Calculated properties

formula, space group, case, functional, remark, work function [eV], observed
Pt1 Ru6(0001) surface, No. 166, 15.4 Å slab, HSE12s, -, 5.1, -
beta-cobalt(110) surface, -, 8.6 Å slab, DFT (PBEsol), -, 4.5, "Co (fcc, Fm-3m): work function = 5 eV"
Mo3 Ni1 Ru2(11-20) surface, No. 187, 6.8 Å slab, DFT (PBEsol), -, 4.3, -
Cu1 La3(100) surface, No. 62, 7.0 Å slab, HISS, -, 2.8, -
Au1 Sn1, -, "thin (110)-oriented layer, ca. 15 Å thick, outermost tin exchanged for aluminum", HLE17, doubtful, 5.3, -
Ir2 Pd1 Sn4(10-11) surface, No. 166, 7.2 Å slab, DFT (PBEsol), -, 4.4, -
Ti4TaAl5, P2/m, "(110) surface, 5.2 Å film", r2SCAN meta-GGA, -, 3.7, -
Ge1 Pt1 Ru3 Si3(110) surface, No. 99, 4.2 Å slab, DFT (PBEsol), -, 5.0, -
Co1 Cu3 Ni1, -, "thin (11-20)-oriented layer, ca. 7 Å thick, outermost cobalt exchanged for iridium", DFT (PBEsol), -, 4.7, -
C5 Ti3 V2(010) surface, No. 12, 8.4 Å slab, v2-sregTM, -, 4.2, -
Sr1 Zn3(100) surface, No. 59, 10.7 Å slab, DFT-LDA, -, 3.7, -
Al2 Ga1 P2 Sb1(100) surface, No. 119, 6.0 Å slab, WC, doubtful, 5.0, -
As1 Hf1 P1 Zr1(11-20) surface, No. 164, 7.4 Å slab, r2SCAN meta-GGA, -, 4.0, -
Al2 Hf1 Ir1(010) surface, No. 63, 4.8 Å slab, r²SCAN+SOC, -, 4.3, -
Mg1 O4 Os1, -, "thin (010)-oriented layer, film thickness ca. 13 Å, Miller indices {110} referred to the underlying tetragonal lattice", r2SCAN meta-GGA, -, 5.9, -
Rh1 Ta2(101) surface, No. 140, 11.9 Å slab, r2SCAN meta-GGA, -, 4.5, -
Mg5 Pd6 Sn1(001) surface, No. 10, 13.2 Å slab, r2SCAN meta-GGA, -, 4.2, -
Cu2 Pt1, -, "thin (001)-oriented layer, ca. 11 Å thick, outermost copper exchanged for silver", MS1, -, 5.0, -
Ag1 Cu3 Pd2, -, "thin (101)-oriented layer, approximately 8 Å thick, {310} in cubic notation, with lithium replacing the outermost copper", DFT (PBEsol), -, 3.8, -
RuCo4Ni, Amm2, "(010) surface, 7.5 Å film", r2SCAN meta-GGA, doubtful, 4.4, -
Ca4ZrPd5, -, "(110) film, about 10 Å thick ({110} on the underlying cubic axes), with Cd for the outermost Ca", HISS, -, 4.0, -
Pt2 Rh2 Ti3(001) surface, No. 12, 12.6 Å slab, HSE06 hybrid DFT, -, 4.4, -
HfCrP, Pnma, "(001) surface, 14.9 Å film", DFT (PBEsol), -, 4.0, -
In3 Ni1 Pd1(10-10) surface, No. 164, 3.8 Å slab, HSEsol, -, 4.2, -